single Cl atom inserted into amorphous Ru$_{37}$Ta$_{37}$N$_{26}$, mean across simulation boxes, uncorrected for zero-point motion by r²SCAN (remark: not checked against measurements; an unconverged hop may be higher; leaves out a cell with no converged saddle; for H in metallic glasses such barriers are mostly above the measured ones; a learned potential made the glass) => energy barrier to permeation per permeating atom measured from gas-phase Cl$_{2}$ 3.78 eV
an extra Br atom in amorphous TaN, in one cell, at the highest saddle of the easiest endless path, with nearby atoms Ta 2.44, Ta 2.52, Ta 2.57, N 2.63, N 2.63, N 2.67, N 2.73, N 2.74, Ta 2.93, Ta 3.04 Å away, without zero-point energy by r²SCAN (remark: not checked against measurements; for H in metallic glasses such barriers are mostly above the measured ones; a learned potential made the glass) => energy barrier to permeation per permeating atom measured from gas-phase Br$_{2}$ 5.09 eV